At the optB88-vdW//rev-vdW-DF2 level, the reaction Ni(dmap)* → Ni* + dmap* on Ni/Si-terminated NiSi(010) (axes b < a < c) (dmap: 1-dimethylamino-2-propoxide) (remark: the same calculation in rev-vdW-DF2 missed its lab check) shows an activation energy from the adsorbed reactant of 0.67 eV.
According to r2SCAN meta-GGA, an O atom (bonded to 4 In; 3.54 Å from the defect) at interstitial H (charge -1; as a hydroxyl; nearest metals In at 2.5 Å, In at 2.6 Å, In at 2.6 Å, Ga at 2.7 Å and Zn at 3.0 Å) in amorphous In-Ga-Zn oxide (In:Ga:Zn = 5:1:3) (remark: such values missed their lab check; a learned potential made the glass; it may ionize in a larger cell; metals trap two of the electrons, and in HSE06 such forms are almost never as stable as charge +1) has a NQCC C_Q for ¹⁷O of 3.16 MHz and an asymmetry parameter η of the electric field gradient tensor of 0.85.